First-principles data

compound & functional & remark & result \\
\hline
amorphous 46.8ZnO–36.3SnO$_2$–11.1Al$_2$O$_3$–5.8Ga$_2$O$_3$ (mol%) & r2SCAN+rVV10 & a learned potential made the glass & dens. 5.53 g/cc \\
amorphous Sb$_{32}$S$_{68}$ & r2SCAN+rVV10 & a learned potential made the glass & dens. 3.77 g/cc \\
amorphous Ga27Si19Sb8Te46 & r2SCAN+rVV10 & a learned potential made the glass & mass density ρ$_m$ 5.013 g/cc; modulus of elasticity 35.469 GPa; mean coordination number 3.260; average bond length d$_{avg}$ 2.614 Å; formation energy relative to the pure elements -0.111 eV atom⁻¹ \\
amorphous As29Ge28Se43 & r2SCAN+rVV10 & a learned potential made the glass & mass density ρ$_m$ 4.552 g/cc; modulus of elasticity 23.788 GPa; mean coordination number 2.840; average bond length d$_{avg}$ 2.434 Å; formation energy relative to the pure elements -0.084 eV atom⁻¹ \\
amorphous Al54La46 oxide & r2SCAN+rVV10 & a learned potential made the glass & mass density ρ$_m$ 4.829 g/cc; modulus of elasticity 98.293 GPa; ⟨CN_cation⟩ 5.471; average bond length d$_{avg}$ 2.193 Å; formation energy relative to the pure elements -3.486 eV atom⁻¹ \\
amorphous Si68Y25Al7 oxide & a learned potential & - & ρ$_{mass}$ 2.967 g/cc; number density 69.848 atoms/nm³; ⟨CN_cation⟩ 4.585 \\
amorphous Sr47Si37Ta16 oxide & a learned potential & - & ρ$_{mass}$ 4.444 g/cc; number density 65.743 atoms/nm³; ⟨CN_cation⟩ 5.699 \\
amorphous 38.7SiO$_2$–7.5La$_2$O$_3$–53.8TeO$_2$ (mol%) & r2SCAN+rVV10 & a learned potential made the glass & dens. 4.62 g/cc \\
Fe$_{55}$B$_{20}$Co$_{20}$Y$_5$ glass & DFT-r2SCAN & a learned potential made the glass & dens. 7.25 g/cc \\
amorphous Si$_{0.7}$Al$_{0.16}$Zr$_{0.14}$ON$_{0.613}$ & r2SCAN+rVV10 & a learned potential made the glass & dens. 3.18 g/cc \\
amorphous Mg$_{0.59}$Si$_{0.41}$O$_{1.171}$N$_{0.16}$ & a learned potential & - & ρ$_{mass}$ 2.789 g/cc; number density 83.605 atoms/nm³; ⟨CN_cation⟩ 4.516 \\
amorphous Ta57Zr43 oxide & r2SCAN+rVV10 & a learned potential made the glass & dens. 6.98 g/cc \\
amorphous Ge$_{42}$S$_{38}$Te$_{20}$ & r2SCAN+rVV10 & a learned potential made the glass & dens. 4.03 g/cc \\
Mo$_{79}$W$_{21}$ glass & DFT-r2SCAN & a learned potential made the glass & mass density ρ$_m$ 11.758 g/cc; mean coordination number 12.992; average bond length d$_{avg}$ 2.896 Å; formation energy relative to the pure elements 0.336 eV atom⁻¹ \\
amorphous Si59Y35Ge6 oxide & r2SCAN+rVV10 & a learned potential made the glass & mass density ρ$_m$ 3.442 g/cc; modulus of elasticity 77.218 GPa; ⟨CN_cation⟩ 4.850; average bond length d$_{avg}$ 1.951 Å; formation energy relative to the pure elements -3.188 eV atom⁻¹ \\
Fe$_{67}$Zr$_{15}$Si$_{12}$Cu$_6$ glass & DFT-r2SCAN & a learned potential made the glass; some cells are partly ordered & dens. 7.13 g/cc \\
amorphous 49.1TiO$_2$–17Al$_2$O$_3$–33.9HfO$_2$ (mol%) & r2SCAN+rVV10 & a learned potential made the glass & dens. 5.52 g/cc \\
amorphous 34.2Al$_2$O$_3$–53.7TiO$_2$–12.1MgO (mol%) & r2SCAN+rVV10 & a learned potential made the glass & mass density ρ$_m$ 3.496 g/cc; modulus of elasticity 132.989 GPa; ⟨CN_cation⟩ 5.040; average bond length d$_{avg}$ 1.883 Å; formation energy relative to the pure elements -3.236 eV atom⁻¹ \\
amorphous Ga$_{26}$Ge$_{12}$Te$_{62}$ & r2SCAN+rVV10 & a learned potential made the glass & dens. 5.33 g/cc \\
amorphous Hf69Al26Y5 oxide & r2SCAN+rVV10 & a learned potential made the glass & mass density ρ$_m$ 7.963 g/cc; modulus of elasticity 154.893 GPa; ⟨CN_cation⟩ 5.952; average bond length d$_{avg}$ 2.055 Å; formation energy relative to the pure elements -3.624 eV atom⁻¹ \\
amorphous 43.9In$_2$O$_3$–36GeO$_2$–20.1ZrO$_2$ (mol%) & r2SCAN+rVV10 & a learned potential made the glass & dens. 6.08 g/cc \\
amorphous La59Al31Hf10 oxide & r2SCAN+rVV10 & a learned potential made the glass & mass density ρ$_m$ 5.738 g/cc; modulus of elasticity 90.286 GPa; ⟨CN_cation⟩ 5.853; average bond length d$_{avg}$ 2.292 Å; formation energy relative to the pure elements -3.591 eV atom⁻¹ \\
amorphous Si$_{16}$As$_{13}$Se$_{71}$ & a learned potential & - & ρ$_{mass}$ 3.641 g/cc; number density 31.186 atoms/nm³; mean coordination number 2.450 \\
Hf0.46La0.34Al0.2O1.44N0.2 glass & r2SCAN+rVV10 & a learned potential made the glass & mass density ρ$_m$ 7.294 g/cc; modulus of elasticity 122.596 GPa; ⟨CN_cation⟩ 5.930; average bond length d$_{avg}$ 2.223 Å; formation energy relative to the pure elements -3.379 eV atom⁻¹ \\
amorphous Si$_{0.59}$Al$_{0.3}$Zr$_{0.11}$O$_{1.044}$N$_{0.538}$ & r2SCAN+rVV10 & a learned potential made the glass & dens. 3.17 g/cc \\
amorphous Fe79B16C5 & DFT-r2SCAN & a learned potential made the glass & dens. 7.34 g/cc \\
amorphous Sb$_{14}$Ga$_8$Se$_{78}$ & a learned potential & - & ρ$_{mass}$ 4.681 g/cc; number density 33.474 atoms/nm³ \\
amorphous Si$_{17}$Se$_{83}$ & r2SCAN+rVV10 & a learned potential made the glass & mass density ρ$_m$ 3.763 g/cc; modulus of elasticity 11.721 GPa; mean coordination number 2.340; average bond length d$_{avg}$ 2.319 Å; formation energy relative to the pure elements -0.165 eV atom⁻¹ \\
amorphous Zr$_{0.4}$La$_{0.31}$Hf$_{0.29}$O$_{1.684}$N$_{0.107}$ & r2SCAN+rVV10 & a learned potential made the glass & mass density ρ$_m$ 6.685 g/cc; modulus of elasticity 115.753 GPa; ⟨CN_cation⟩ 6.386; average bond length d$_{avg}$ 2.245 Å; formation energy relative to the pure elements -3.588 eV atom⁻¹ \\
amorphous Si59La41 oxynitride with 23% N & a learned potential & - & ρ$_{mass}$ 4.379 g/cc; number density 69.875 atoms/nm³; ⟨CN_cation⟩ 5.309 \\
amorphous Hf67Mg33 oxide & r2SCAN+rVV10 & a learned potential made the glass & dens. 8.00 g/cc \\
amorphous 37.4Al$_2$O$_3$–37.4TiO$_2$–18.7ZrO$_2$–6.5Bi$_2$O$_3$ (mol%) & r2SCAN+rVV10 & a learned potential made the glass & dens. 4.43 g/cc \\